DFT results

Q: What does ωB97M-V//ωB97X-D3(BJ) give for gaseous PFCl⁻ (singlet, anion of: chlorofluorophosphorus)?
A: The S–T gap E_triplet − E_singlet (without ZPVE) is 0.50 eV.

Task: estimate the r2SCAN+rVV10 result for t-Hf0.5Zr0.5O2:Mg (P42/nmc) with 6.25% Mg on the cation sublattice and 3.12% charge-compensating V_O on the O sublattice (clamped to the polar phase's (001) plane at 0% biaxial strain, in its own lowest orientation, one quasi-random Hf15Zr15Mg2O62 cell) (remark: this method missed its lab check; the tetragonal cell is distorted, and is tetragonal only on average).
Answer: tr(ε^S)/3 (static, relative) 33.5, ε_⊥ at constant strain (4-fold axis in-plane) 40.3, lowest principal clamped static permittivity ε^S 20.0, second-largest principal static permittivity at constant strain 38.7 and largest principal static ε_r at constant strain 41.8

Q: What does DD-PBE0 on HSE06 geometries give for V_N-F_O in orthorhombic Si2N2O (Cmc2_1) (charge -1, spin 1/2, about C1 symmetry, nucleus: Si with 1 F at 1.68 Å, 2 N at 1.82 Å and 1 Si at 2.51 Å, with the most spin)?
A: The atomic spin population (Voronoi partitioning) is 0.298 electrons.

Task: estimate the PBE0-D3(BJ)/SMD//B3LYP-D4 with 12 explicit outer waters result for the aqueous equilibrium [Hf(H2O)8]⁴⁺ ⇌ [Hf(OH)(H2O)7]³⁺ + H⁺ (remark: the same calculation in ωB97M-V/SMD missed its lab check; the method's mean absolute error on like measurements is 2.2 log units).
Answer: pKa (25 °C) 0.4